DFT results

Task: estimate the r²SCAN+U result for Cs3PuO4(OH)2·3H2O (C2/c).
Answer: enthalpy of formation -1.62 eV atom⁻¹

Task: estimate the r2SCAN result for Ba2H3At (P-3m1).
Answer: enthalpy of formation -0.98 eV atom⁻¹

Task: estimate the r2SCAN result for Ba6Mg2In (Fmmm).
Answer: enthalpy of formation -0.17 eV atom⁻¹

Task: estimate the r2SCAN result for Y2Sc3Sn2 (C2/m).
Answer: enthalpy of formation -0.57 eV atom⁻¹

Task: estimate the r2SCAN result for VFe2Al5 (I4/mmm).
Answer: enthalpy of formation -0.24 eV atom⁻¹

Q: What does r2SCAN give for Sc2MnGa5 (I4/mmm)?
A: The enthalpy of formation is -0.48 eV atom⁻¹.

Task: estimate the r²SCAN+rVV10 result for C26H26Cu2N8O8 (P-1).
Answer: enthalpy of formation -0.25 eV atom⁻¹

Q: What does r²SCAN+rVV10 give for Ta2S8I (I422)?
A: The enthalpy of formation is -0.68 eV atom⁻¹.

Task: estimate the r2SCAN result for Sc6Ge2Te3S (C2/m).
Answer: enthalpy of formation -1.37 eV atom⁻¹

Q: What does r2SCAN give for Y2RhSi2 (P4/mbm)?
A: The enthalpy of formation is -0.97 eV atom⁻¹.

Q: What does r²SCAN+U give for InGa2NpI6 (R3)?
A: The enthalpy of formation is -0.78 eV atom⁻¹.

Task: estimate the r2SCAN result for Nb4GeC2N (P-6m2).
Answer: enthalpy of formation -0.73 eV atom⁻¹

Q: What does r2SCAN give for ScZr3Sn2 (P-4m2)?
A: The enthalpy of formation is -0.53 eV atom⁻¹.

Task: estimate the r²SCAN+U+rVV10 result for LiTl3Mn2Cl8 (P-3m1).
Answer: enthalpy of formation -1.44 eV atom⁻¹

Task: estimate the r2SCAN result for VFe5Si2 (R-3m).
Answer: enthalpy of formation -0.26 eV atom⁻¹

Q: What does r2SCAN give for La5Ga2 (C2/c)?
A: The enthalpy of formation is -0.39 eV atom⁻¹.

Q: What does r²SCAN+rVV10 give for C19H11Br2NO (P-1)?
A: The enthalpy of formation is -0.01 eV atom⁻¹.

Q: What does r2SCAN give for Sr2IrCuAl4 (Amm2)?
A: The enthalpy of formation is -0.52 eV atom⁻¹.

Q: What does r2SCAN give for Y3Mg3Ag2 (P-62m)?
A: The enthalpy of formation is -0.18 eV atom⁻¹.

Task: estimate the r²SCAN+rVV10 result for CsYCd2Br8 (C2/m).
Answer: enthalpy of formation -1.52 eV atom⁻¹

Q: What does r2SCAN give for Ca2YNi4Ga2 (C2/m)?
A: The enthalpy of formation is -0.40 eV atom⁻¹.

Q: What does r²SCAN+rVV10 give for C5H9NOS (P21/c)?
A: The enthalpy of formation is -0.23 eV atom⁻¹.

Q: What does r2SCAN give for Pt3Bi2Sb (Cmcm)?
A: The enthalpy of formation is -0.33 eV atom⁻¹.

Q: What does r2SCAN give for Y2CoGa4Ge2 (I4/mmm)?
A: The enthalpy of formation is -0.59 eV atom⁻¹.

Q: What does r²SCAN+U give for FeOF (Pnma)?
A: The enthalpy of formation is -2.10 eV atom⁻¹.

Task: estimate the r2SCAN result for Sc6VO12 (R-3).
Answer: enthalpy of formation -3.43 eV atom⁻¹

Task: estimate the r2SCAN result for Li3Sm2TmSe6 (C2/m).
Answer: enthalpy of formation -1.95 eV atom⁻¹

Q: What does r²SCAN+U give for Nd2CoMnO6 (P21/c)?
A: The enthalpy of formation is -2.80 eV atom⁻¹.

Task: estimate the r²SCAN+rVV10 result for La6In2NF (Fm-3m).
Answer: enthalpy of formation -1.29 eV atom⁻¹

Task: estimate the r2SCAN result for Ra2ScTaO6 (Fm-3m).
Answer: enthalpy of formation -3.40 eV atom⁻¹

Q: What does r2SCAN give for SrCaGe (Pnma)?
A: The enthalpy of formation is -0.73 eV atom⁻¹.

Task: estimate the r2SCAN result for Ir3Sn7 (Im-3m).
Answer: enthalpy of formation -0.25 eV atom⁻¹